First-principles data

Q: What does r2SCAN meta-GGA give for tetragonal CaRhSn$_3$ (I4mm)?
A: The phonon-limited resistivity at 300 K is 36.1 μΩ cm.

Q: What does HSE06 hybrid DFT give for SnSiO4 (P63) (remark: doubtful: the cell and its end members may not have kept one structure)?
A: The energy of mixing from SiO2 and SnO2 in the P6322 structure is 5.085 meV/atom.